DFT results

## HfTiTe4 in P2/m, at 4.5 GPa
r²SCAN+D3(BJ) results
remark: without LO-TO splitting
highest optical phonon frequency at Γ: 271 cm⁻¹